First-principles data

Y5Ag (P4/mmm), (110) surface, 5.0 Å film | DFT (PBEsol) | work function φ: 2.9 eV
TeZr (P4/nmm, #129), two-dimensional crystal, 3 layers | r2SCAN+rVV10 | work function φ: 3.7 eV